First-principles data

CrRu2Pt3 [Amm2] was studied in r²SCAN-L (remark: doubtful: it includes the strain energy of another functional's geometry), where its CrRu5–CrPt5 mixing energy (P-62m endmembers as reference) equals 34.82 meV/atom.